{"compound": "Y3Te2S", "space_group": "P-3m1", "method": "r2SCAN+rVV10", "formation energy [eV per atom]": -1.78}
{"compound": "ordered Mg0.5Zn0.5S", "space_group": "P-4m2", "method": "a model fitted to full electron-phonon transport (PBEsol, on bands fitted to HSE06's)", "best power factor with electrons, as a mean over directions, by a model fitted to full matrix elements [μW/(cm K²)]": 3.7}
{"compound": "Y4CuS3(201) surface", "space_group": "Cmmm", "method": "DFT (r2SCAN)", "surface energy [J/m²]": 0.79}
{"compound": "Nd3TmO6", "space_group": "R-3", "method": "DFT (r2SCAN)", "shear modulus [GPa]": 55, "Young's modulus [GPa]": 145}